Within G0W0+BSE, SiO2 (silica) [P6_322] (+2.25% [11-20]/[1-100] shear strain) is found to have an electron–hole binding energy of the lowest direct excitonic state of 1.479 eV and a real part of the complex refractive index at 589 nm with excitonic effects of 1.488. In the lab, unstrained SiO2 (amorphous, fused quartz) shows a refractive index of 1.46 (visible). In the lab, unstrained SiO2 (α-quartz, P3121) shows an exciton binding energy of 0.6 eV (single crystal, approximate, absorption edge minus first exciton peak).
Li2TeO3 (lithium tellurite) [P321] was studied in HSE06+BSE, where its electron–hole binding energy of the lowest direct excitonic state equals 1.132 eV, its energy of the first bright exciton equals 3.289 eV and its real part of the complex refractive index at 589 nm with excitonic effects equals 2.084.
Within HSE06+BSE, B1 strontium selenide ((001) in-plane biaxial strain of -1.2%) is found to have an electron–hole binding energy of the lowest direct excitonic state of 0.289 eV, an energy of the first bright exciton of 3.348 eV and a real part of the complex refractive index at 589 nm with excitonic effects of 2.504. Measurements on unstrained SrSe (Fm-3m) find a refractive index of 2.22 (at 589 nm).
Within G0W0+BSE, CaNb2O6 [C2/m] is found to have an electron–hole binding energy of the lowest direct excitonic state of 0.989 eV, an energy of the first bright exciton of 4.960 eV and a real part of the complex refractive index at 589 nm with excitonic effects of 2.067. In the lab, CaNb2O6 (fersmite, Pbcn) shows a refractive index of 2.07 (at 589 nm, least principal value, natural mineral, about 6 wt% rare-earth oxides and 2 wt% TiO2).
H6O2ICl [R3m] (-1% biaxial strain in the (0001) plane) was studied in HSE06+BSE, where its electron–hole binding energy of the lowest direct excitonic state equals 0.751 eV, its energy of the first bright exciton equals 4.877 eV and its real part of the complex refractive index at 589 nm with excitonic effects equals 1.799.
LiCsSeO4 [F-43m] was studied in HSE06+BSE, where its electron–hole binding energy of the lowest direct excitonic state equals 2.546 eV, its energy of the first bright exciton equals 5.198 eV and its real part of the complex refractive index at 589 nm with excitonic effects equals 1.632.
Within HSE06+BSE, LiVF6 [C2/m] is found to have an electron–hole binding energy of the lowest direct excitonic state of 3.541 eV and an energy of the first bright exciton of 2.813 eV.
Within HSE06+BSE, scheelite-type zirconium silicate (under biaxial strain of +2.4% in the (001) plane, other dimensions fixed) is found to have an electron–hole binding energy of the lowest direct excitonic state of 0.793 eV, an energy of the first bright exciton of 5.033 eV and a real part of the complex refractive index at 589 nm with excitonic effects of 2.136. Experimentally, unstrained ZrSiO4 (phase not stated) has a refractive index of 1.94 (average index).
Within G0W0+BSE, CaO2 (calcium peroxide) [C2/c] ((001) in-plane biaxial strain of -3%) is found to have an electron–hole binding energy of the lowest direct excitonic state of 1.758 eV and a real part of the complex refractive index at 589 nm with excitonic effects of 1.835. In experiments on unstrained CaO2 (tetragonal, I4/mmm), the refractive index is 1.895 (at 589 nm).
Within HSE06+BSE, ordered Si0.5Ge0.5O2 [P1] is found to have an electron–hole binding energy of the lowest direct excitonic state of 1.306 eV, an energy of the first bright exciton of 5.332 eV and a real part of the complex refractive index at 589 nm with excitonic effects of 1.678.
Within HSE06+BSE, Cs2AgYCl6 [Fm-3m] is found to have an electron–hole binding energy of the lowest direct excitonic state of 1.950 eV, an energy of the first bright exciton of 4.622 eV and a real part of the complex refractive index at 589 nm with excitonic effects of 1.842.
ordered LiTa0.5Nb0.5O3 [Amm2] was studied in HSE06+BSE, where its electron–hole binding energy of the lowest direct excitonic state equals 1.613 eV, its energy of the first bright exciton equals 3.819 eV and its real part of the complex refractive index at 589 nm with excitonic effects equals 1.956.
PbCsCO3F [P-6m2] was studied in HSE06+BSE, where its electron–hole binding energy of the lowest direct excitonic state equals 0.687 eV, its energy of the first bright exciton equals 4.319 eV and its real part of the complex refractive index at 589 nm with excitonic effects equals 2.004.
Tl2AsPF8 [C2] was studied in HSE06+BSE, where its electron–hole binding energy of the lowest direct excitonic state equals 1.061 eV, its energy of the first bright exciton equals 4.184 eV and its real part of the complex refractive index at 589 nm with excitonic effects equals 1.833.
Within HSE06+BSE, Lu2O2HF [R3m] (remark: doubtful) is found to have an electron–hole binding energy of the lowest direct excitonic state of 0.693 eV and a real part of the complex refractive index at 589 nm with excitonic effects of 2.062.
Within HSE06+BSE, LaTaO4 (lanthanum tantalate) [P2/c] (remark: doubtful) is found to have an electron–hole binding energy of the lowest direct excitonic state of 0.909 eV and a real part of the complex refractive index at 589 nm with excitonic effects of 2.165.
Within HSE06+BSE, Ca2V2O7 [P-1] is found to have an electron–hole binding energy of the lowest direct excitonic state of 1.823 eV, an energy of the first bright exciton of 3.494 eV and a real part of the complex refractive index at 589 nm with excitonic effects of 2.129.
Within HSE06+BSE, CaIrO3-type magnesium metasilicate is found to have an electron–hole binding energy of the lowest direct excitonic state of 0.506 eV, an energy of the first bright exciton of 6.533 eV and a real part of the complex refractive index at 589 nm with excitonic effects of 1.817. In the lab, MgSiO3 (clinoenstatite, P21/c) shows a refractive index of 1.654 (at 589 nm).
Within HSE06+BSE, LuNbO4 (lutetium niobate) [P2/c] (remark: doubtful) is found to have an electron–hole binding energy of the lowest direct excitonic state of 0.922 eV and a real part of the complex refractive index at 589 nm with excitonic effects of 2.269.
Within HSE06+BSE, CsAlF4 (cesium tetrafluoroaluminate) [P4/mmm] is found to have an electron–hole binding energy of the lowest direct excitonic state of 1.369 eV and a real part of the complex refractive index at 589 nm with excitonic effects of 1.533.
Within HSE06+BSE, CaTa2O6 (calcium metatantalate) [C2/m] is found to have an electron–hole binding energy of the lowest direct excitonic state of 1.055 eV, an energy of the first bright exciton of 5.242 eV and a real part of the complex refractive index at 589 nm with excitonic effects of 2.051.
NbSrSbO6 [Cm] (at the lattice parameters of BaNbSbO6) was studied in HSE06+BSE, where its electron–hole binding energy of the lowest direct excitonic state equals 1.103 eV, its energy of the first bright exciton equals 3.517 eV and its real part of the complex refractive index at 589 nm with excitonic effects equals 2.031.
Ba2AuAlO4 [P4/mmm] was studied in HSE06+BSE, where its electron–hole binding energy of the lowest direct excitonic state equals 0.560 eV.
ordered CuGa0.5Al0.5O2 [P-3m1] (at a pressure of 8 GPa) was studied in HSE06+BSE, where its electron–hole binding energy of the lowest direct excitonic state equals 0.482 eV, its energy of the first bright exciton equals 3.578 eV and its real part of the complex refractive index at 589 nm with excitonic effects equals 2.486.
Within HSE06+BSE, TaLaSr2O6 [R-3] (at the lattice parameters of Ba2LaTaO6) (remark: doubtful) is found to have an electron–hole binding energy of the lowest direct excitonic state of 0.895 eV, an energy of the first bright exciton of 4.789 eV and a real part of the complex refractive index at 589 nm with excitonic effects of 2.131.
BNbO4 [F-43m] was studied in HSE06+BSE, where its electron–hole binding energy of the lowest direct excitonic state equals 2.149 eV, its energy of the first bright exciton equals 4.551 eV and its real part of the complex refractive index at 589 nm with excitonic effects equals 1.778.
3R-CuLaO2 was studied in HSE06+BSE (remark: doubtful), where its electron–hole binding energy of the lowest direct excitonic state equals 0.676 eV, its energy of the first bright exciton equals 3.259 eV and its real part of the complex refractive index at 589 nm with excitonic effects equals 2.270.
K4H2ClBr [P2/m] was studied in G0W0+BSE, where its electron–hole binding energy of the lowest direct excitonic state equals 1.088 eV, its energy of the first bright exciton equals 5.366 eV and its real part of the complex refractive index at 589 nm with excitonic effects equals 1.664.
scheelite-type zirconium germanate ((001) in-plane biaxial strain of -0.75%) was studied in HSE06+BSE, where its electron–hole binding energy of the lowest direct excitonic state equals 0.534 eV, its energy of the first bright exciton equals 5.542 eV and its real part of the complex refractive index at 589 nm with excitonic effects equals 2.182.
ZnTiF6 (zinc hexafluorotitanate) [R-3] was studied in HSE06+BSE, where its electron–hole binding energy of the lowest direct excitonic state equals 2.415 eV, its energy of the first bright exciton equals 4.674 eV and its real part of the complex refractive index at 589 nm with excitonic effects equals 1.697.
Within G0W0+BSE, fluorite-type strontium chloride [Fm-3m] is found to have an electron–hole binding energy of the lowest direct excitonic state of 0.764 eV and a real part of the complex refractive index at 589 nm with excitonic effects of 1.775. As measured, it has a refractive index of 1.65 (at 589 nm).
r-boron nitride (at a pressure of 3 GPa) was studied in HSE06+BSE, where its electron–hole binding energy of the lowest direct excitonic state equals 0.758 eV, its energy of the first bright exciton equals 5.285 eV and its real part of the complex refractive index at 589 nm with excitonic effects equals 2.247. As measured, BN (hexagonal, P63/mmc) at ambient pressure has an exciton binding energy of 130 meV. As measured, BN (phase not stated) at ambient pressure has a refractive index of 2.117 (at 589 nm, cation coordination 4, mean if anisotropic).